Simulation summary

Formula & Symmetry & System & Theory & Remark & Result \\
\hline
the reaction CHNH* → HCN* + H* on Ni/Si-terminated NiSi(010) (axes b < a < c) & - & - & rev-vdW-DF2 & not checked against measurements & reaction energy E$_{rxn}$, non-interacting separate adsorbates 0.29 eV \\
the reaction 2 NiCp2(g) + Si2H6(g) → Ni2Si(s) + cyclo[CH(SiH3)CHCHCHCH](g) + 3 CpH(g) & - & - & RPBE//rev-vdW-DF2 & this method missed its lab check, putting depositions too far uphill & electronic energy change of the reaction, ΔE -3.40 eV; Gibbs reaction energy at 200 °C, all gases at 1 bar each -3.88 eV; Gibbs reaction energy at 300 °C, all gases at 1 bar each -4.02 eV; Gibbs reaction energy at 400 °C, all gases at 1 bar each -4.14 eV \\
the gas-phase ion-pair formation e⁻ + Ni(CO)2(py) → Ni(CO)2⁻ + pyridine⁺ + e⁻ & - & py: pyridine & r2SCAN-D4//ωB97X-D3(BJ) & not checked against measurements; the double hybrid and the other functionals disagree & reaction threshold energy from thermochemistry at 0 K 9.35 eV \\
fluorinated (110) face of rutile-phase SnO$_2$ carrying 9.3 fluorine atoms per square nanometer & - & ligand transfer F* + BCl3 → Cl* + BFCl2, which hands Cl to a top Sn atom (originally bonded to 5 O and 1 F), 1.29 nm² cell & transition-state theory on RPBE//r2SCAN+rVV10 & r2SCAN+rVV10 missed its lab check on barriers; its electronic state is in doubt; sensitive to the slab's thickness & log10 of the rate per empty site in s⁻¹ for gas-phase reactant at 1 Torr crossing the barrier at 150 °C -14.5; log10 of the rate per empty site in s⁻¹ for gas-phase reactant at 1 Torr crossing the barrier at 250 °C -11.6; log10 of the rate per empty site in s⁻¹ for gas-phase reactant at 1 Torr crossing the barrier at 350 °C -9.6 \\
CoSi2 & Fm-3m & fluorite-type structure, under a constant hydrostatic pressure of 4 GPa, in tension along [100], other stresses relaxed, stress and strain counted from the hydrostatic state & r2SCAN & run without spin, though a magnetic state lies lower at the highest stress; past the first instability in r2SCAN & transverse strain perpendicular to the loading direction and to [010] at 60% tensile strain -10.6 %; transverse strain perpendicular to the loading direction and to [010] at 62.5% tensile strain -10.7 %; transverse strain perpendicular to the loading direction and to [010] at 65% tensile strain -10.8 %; transverse strain perpendicular to the loading direction and to [010] at 67.5% tensile strain -10.9 % \\
the gas-phase ligand exchange SiF4 + SiH3N(CH3)2 → SiF3N(CH3)2 + SiH3F & - & - & transition-state theory with Eckart tunneling on r2SCAN-D4//ωB97X-D3(BJ) & not checked against measurements & log10 of the high-pressure-limit rate constant (cm³ molecule⁻¹ s⁻¹) at 100 °C -20.6; log10 of the high-pressure-limit rate constant (cm³ molecule⁻¹ s⁻¹) at 200 °C -19.5; log10 of the high-pressure-limit rate constant (cm³ molecule⁻¹ s⁻¹) at 300 °C -18.7; log10 of the high-pressure-limit rate constant (cm³ molecule⁻¹ s⁻¹) at 400 °C -18.2 \\
bare Cu(111) & - & reaction HfCl4 → HfCl3* + Cl*, 0.88 nm² cell & r2SCAN+rVV10 & not checked against measurements & reaction energy with the products still adsorbed, referenced to the separated reactants -1.19 eV \\
InGaZnO$_4$ (IGZO) & P2/m, No. 10 & F-for-O substitution next to a N-for-O substitution, Ga and Zn ordered in rows, charge +1, spin 1/2, on the O site with 2 Ga and 2 Zn at a mean 2.03 Å and the O site with 3 In and 1 Zn at a mean 2.12 Å, about Cs symmetry, nucleus: Ga with 4 O at 1.87 to 2.21 Å and 1 N at 1.92 Å, 1.92 Å from the atom with the most spin, mean of 2 alike & r2SCAN on HSE06 geometries & the isotropic part lacks core polarization; in a test radical the isotropic part was over 25% off the all-electron value & A$_{iso}$(⁶⁹Ga) -127 MHz; Ga-69 dipolar hyperfine constant A$_{dip}$ (A∥ = A$_{iso}$ + 2A_dip) 1.62 MHz \\
gaseous RhCl2Br & - & name: bromodichlororhodium & B2GP-PLYP-D3(BJ)//ωB97X-D3(BJ) & not checked against measurements; a ground state's spin is unsure; spin-contaminated & EA_v 2.79 eV \\
gas-phase reaction cyclo[C(CH(CH3)2)CH2CH2C(CH3)CHCH] → cyclo[C(C(CH3)2)CH2CHC(CH3)CHCH] + H2 & - & - & rev-vdW-DF2//PBE0-D3(BJ) & not checked against measurements & heat of reaction, ΔH, at 298 K 85.2 kJ mol⁻¹ \\
CuCl2(001) & - & reaction Cu(NH3)* + NH3(g) → Cu(NH3)2* at a top Cu atom (originally bonded to 4 Cl), 1.67 nm² cell & r2SCAN+rVV10 & not checked against measurements; a lower magnetic state may exist; a state may be metastable & reaction energy for uptake of the ligand -0.63 eV \\
polar Pca2₁ HfO$_2$ with cation-site fractions of 3.12% Y and 3.12% Ta & - & stress-free, one quasi-random Hf30YTaO64 cell, uniform polarization reversal with the polar and spacer layers swapping roles & PBEsol & not checked against measurements & end-point energy difference of the switching path (final minus initial) at fixed dopant arrangement 0.1 meV per formula unit; P$_{sp}$ (half the switching charge along c) 54.1 μC cm⁻² \\